Simulation summary

A freestanding sheet of Hf3ZrS4Te4 (Pm) (2 layers) was studied in r2SCAN+D3(BJ), where its energy of cleavage equals 0.34 J/m^2.
A freestanding sheet of HfZrS2Se2 (P21/m) (2 layers) was studied in r2SCAN+D3(BJ)-ATM, where its energy of cleavage equals 0.27 J/m^2.